HfO2/SiO2 on Si(110), Hf atom (bonded to 5 O at 2.00 to 2.07 Å; 2.7 Å from the defect's centre; 2.1 Å into the amorphous HfO2 from the SiO2/HfO2 interface nearest the channel's lower face) at interstitial H (charge +1; 2.4 Å into the amorphous HfO2 from the SiO2/HfO2 interface nearest the channel's lower face) in a stack by HSE (remark: one small model of the interface) → intrinsic-atomic-orbital (IAO) charge of Hf (ground state) 1.61 e
AlLu2Ni2 [#71], (111)-oriented single crystal, current in the (111) plane at 90° to [1-10], completely diffuse boundary scattering at the surfaces by r²SCAN + a Boltzmann size-effect model (remark: not checked against measurements; its bulk resistivity comes from a calculation that missed its lab check) → thin-film resistivity at 295 K (5 nm thick) 36.2 μΩ cm, thin-film resistivity at 295 K (10 nm thick) 29.3 μΩ cm, thin-film resistivity at 295 K (20 nm thick) 25.6 μΩ cm
zinc-blende GaP [#216], Mg dopant on a Ga site complexed with a Mg dopant on a Ga site, charge -1, spin 1/2, about C2v symmetry, nucleus: Ga with 4 P at 2.35 to 2.37 Å, 5.97 Å from the atom with the most spin, mean of 2 alike by HSE (remark: probably depends on the cell's size; rough, as it's sensitive to the k-mesh; the isotropic part lacks core polarization) → principal ⁶⁹Ga hyperfine value (smallest in size) -4.38 MHz, principal ⁶⁹Ga hyperfine value (middle in size) -18.0 MHz, principal ⁶⁹Ga hyperfine value (largest in size) -18.7 MHz
KO3Ta [#221], cubic perovskite phase, loaded in tension along [111] under uniaxial-stress conditions by GGA-PBEsol (remark: the same calculation in r2SCAN missed its lab check; in r2SCAN an instability sets in before the peak) → ideal tensile strength (first peak of the true stress) 72.6 GPa
Ga2O3 (amorphous), O atom (neighbours Ga at 1.84 Å (which has 4 O), Ga at 1.89 Å (5 O), Ga at 2.13 Å (5 O); 2.47 Å from the defect) at an O vacancy with one H 2.9 Å away (charge -1; as H on metal; the missing O was bonded to 3 Ga; the metals nearest to the vacant site are Ga at 1.3 Å, Ga at 1.6 Å, Ga at 2.6 Å, Ga at 3.5 Å and Ga at 3.5 Å) by LAK on r²SCAN geometries (remark: such values missed their lab check; a learned potential made the glass; metals trap two of the electrons) → quadrupole coupling C_Q of ¹⁷O -2.80 MHz, field-gradient asymmetry η 0.86
bare NiAl (110) substrate, surface Al atom (bonded to 6 Ni and 4 Al, and to Cl and W of the adsorbate; 0.1 Å above the adsorbate-free surface's top heavy atom) beside intact adsorbed WCl6, adsorption density 1.08 nm⁻² by RPBE ΔSCF on r²SCAN+rVV10 geometries (remark: its lab check passed, but had no case like this; partly dissociated, with a bond stretched by over 18%; may be in another magnetic state; its calibration, in a metal, may not carry over; at best metastable, as a reacted form is lower) → core-level Al 2p3/2 binding energy (from the Fermi level, calibrated to one measured line) 72.85 eV
2H-MoTe2 (P63/mmc) substitutionally doped with oxygen to 2.6×10²⁰ cm⁻³ (1% of the tellurium sites), bulk layered phase, periodic dopants (q = 0), cell fixed to the undoped r2SCAN+rVV10 lattice by r²SCAN+rVV10 (remark: not checked against measurements) → mean linear lattice strain if the cell were freed -0.108 %, lattice strain along c if the cell were freed 0.184 %, lattice strain perpendicular to c if the cell were freed -0.254 %, linear lattice strain per dopant density -4.16 Å³, calculated change in the band gap from the dopants' lattice strain alone 0.016 eV
Si2H6(ads) on Cl-precovered Mo(321) with an Cl areal density of 7.2 × 10^14 cm⁻², A = 1.11 nm² by RPBE//rev-vdW-DF2 (remark: the same calculation in rev-vdW-DF2 missed its lab check on clean surfaces; the layer rearranges into a higher form than its reference, and a lower one may exist; an adsorbed state may be short-lived; it may split as it lands) → adsorption energy (negative if bound) 0.74 eV, change in adsorption energy from the clean surface (positive if weaker) 2.61 eV
Sr/Nb co-doped orthorhombic Pbcn HfO2 with 6.25% Sr and 12.5% Nb on the cation sites, zero external stress, random alloy modelled by one Hf26Nb4Sr2O64 SQS by GGA-PBEsol (remark: not checked against measurements) → energy relative to the polar Pca21 phase 26.2 meV per formula unit
amorphous oxide of In and Ga in the atomic ratio 1:5, Ga atom (bonded to 4 O at 1.80 to 1.86 Å), defect-free quenched configuration #8 by r²SCAN with semicore states (remark: such values missed their lab check; a learned potential made the glass) → quadrupole coupling C_Q of ⁷¹Ga 21.1 MHz
the transition state of the gas-phase protolysis Ir(hfac)(CO)2 + HI → IrI(CO)2 + Hhfac, singlet path, step 2 of 2; Hhfac: hexafluoroacetylacetone (enol), hfac: hexafluoroacetylacetonate by ωB97X-D3(BJ) → magnitude of the imaginary frequency 47 cm-1, Ir-H distance (additional bond between the two reactants) 1.53 Å, Ir-H Mayer bond order (additional bond between the two reactants) 0.89, C-I distance (additional bond between the two reactants) 4.51 Å, C-I Mayer bond order (additional bond between the two reactants) 0.13, total Hirshfeld charge on the first reactant's atoms 0.10 e
HfO2:(Sr,Mo) in the polar Pca2₁ phase, on 6.25% and 6.25% of cation sites respectively, σ = 0, Hf28Sr2Mo2O64 SQS (one configuration), homogeneous P reversal through Pbcm, O anions traversing the metal planes by GGA-PBEsol (remark: the same calculation in r2SCAN+rVV10 missed its lab check; real films switch at far lower fields) → intrinsic coercive field from the path's steepest slope (forward) 17.9 MV/cm, intrinsic coercive field from the path's steepest slope (backward) 17.0 MV/cm